Q: What does r²SCAN give for Li9Cu7Te8 (F-43m, cubic)?
A: The optical dielectric constant calculated with r2SCAN is 8.88.

Task: estimate the r²SCAN result for CuInTe2 (P212121).
Answer: optical dielectric constant calculated with r2SCAN 11.96
In experiments on CuInTe2 (I-42d), the electronic permittivity is 9.2 (298 K).

Q: What does r²SCAN give for K2BiNbO6 (Pmc21, orthorhombic)?
A: The optical dielectric constant calculated with r2SCAN is 5.96.

Q: What does r²SCAN give for La2Ti3O9 (I4/mcm, tetragonal)?
A: The optical dielectric constant calculated with r2SCAN is 5.58.

Task: estimate the r²SCAN result for Mg4Se3S (P-43m).
Answer: optical dielectric constant calculated with r2SCAN 4.13

Q: What does r²SCAN give for Ba2CaH6 (Fm-3m, cubic)?
A: The optical dielectric constant calculated with r2SCAN is 4.15.

Task: estimate the r²SCAN result for R-niobium pentoxide (C2/m, monoclinic).
Answer: optical dielectric constant calculated with r2SCAN 4.81

Task: estimate the r²SCAN result for MgZrS3 (C2/m, monoclinic).
Answer: optical dielectric constant calculated with r2SCAN 6.95

Q: What does r²SCAN give for Na2AuAs (Cmcm, orthorhombic)?
A: The optical dielectric constant calculated with r2SCAN is 13.19.

Q: What does r²SCAN give for SrZnO2 (strontium zinc oxide) (P3121, trigonal)?
A: The optical dielectric constant calculated with r2SCAN is 3.64.

Task: estimate the r²SCAN result for BiSc3Ti5O16 (C2/m, monoclinic).
Answer: optical dielectric constant calculated with r2SCAN 5.22

Task: estimate the r²SCAN result for LiInO2 (I41/amd).
Answer: optical dielectric constant calculated with r2SCAN 3.97

Q: What does r²SCAN give for Cs2SrTaO4F (Cmcm, orthorhombic)?
A: The optical dielectric constant calculated with r2SCAN is 2.81.

Task: estimate the r²SCAN result for chalcopyrite AgAlS2 (I-42d).
Answer: optical dielectric constant calculated with r2SCAN 5.29

Task: estimate the r²SCAN result for Zn2As2O7 (zinc pyroarsenate) (P21/c, monoclinic).
Answer: optical dielectric constant calculated with r2SCAN 3.60

Task: estimate the r²SCAN result for vacancy-ordered double perovskite cesium tellurium chloride (Fm-3m, cubic).
Answer: optical dielectric constant calculated with r2SCAN 3.12

Task: estimate the r²SCAN result for MgAl2SiC3 (Pmn21, orthorhombic).
Answer: optical dielectric constant calculated with r2SCAN 7.27

Q: What does r²SCAN give for Hf4Zr16O37S (P1, triclinic)?
A: The optical dielectric constant calculated with r2SCAN is 5.45.

Task: estimate the r²SCAN result for NaLaTe2 (R-3m).
Answer: optical dielectric constant calculated with r2SCAN 6.41

Task: estimate the r²SCAN result for BaAg2TiS4 (I222, orthorhombic).
Answer: optical dielectric constant calculated with r2SCAN 7.22

Q: What does r²SCAN give for CaTh4(AsO4)6 (P1, triclinic)?
A: The optical dielectric constant calculated with r2SCAN is 3.29.

Task: estimate the r²SCAN result for Sn2O(SO4) (P-421c).
Answer: optical dielectric constant calculated with r2SCAN 3.51

Q: What does r²SCAN give for Li4Cu2SbAsS8 (P1)?
A: The optical dielectric constant calculated with r2SCAN is 6.06.

Q: What does r²SCAN give for α-mercuric iodide?
A: The optical dielectric constant calculated with r2SCAN is 5.69.

Task: estimate the r²SCAN result for LiSrCaMg2AlN4 (P2/m, monoclinic).
Answer: optical dielectric constant calculated with r2SCAN 5.06

Task: estimate the r²SCAN result for Cs2BaCaH6 (Fm-3m).
Answer: optical dielectric constant calculated with r2SCAN 3.13

Task: estimate the r²SCAN result for Na2CaBr4 (I4/mmm, tetragonal).
Answer: optical dielectric constant calculated with r2SCAN 2.87

Q: What does r²SCAN give for CdP2H (P21/c, monoclinic)?
A: The optical dielectric constant calculated with r2SCAN is 7.87.

Task: estimate the r²SCAN result for calcite-type AlBO3 (R-3c).
Answer: optical dielectric constant calculated with r2SCAN 3.04

Q: What does r²SCAN give for KNaTlGaF6 (P42/mmc, tetragonal)?
A: The optical dielectric constant calculated with r2SCAN is 2.43.

Q: What does r²SCAN give for NaAlS2 (I-42d, tetragonal)?
A: The optical dielectric constant calculated with r2SCAN is 3.75.

Q: What does r²SCAN give for CeTh7O16 (C2/m, monoclinic)?
A: The optical dielectric constant calculated with r2SCAN is 4.82.